DFT results

1. hexagonal Zn3Rh2Ba (P6/mmm): HSE06 formation enthalpy -0.46 eV per atom
2. tetragonal sodium metaborate (I-42d): LDA formation enthalpy -2.62 eV per atom [measured: NaBO2 (R-3c): formation enthalpy -977 kJ/mol, or -2.531 eV/atom (298 K)]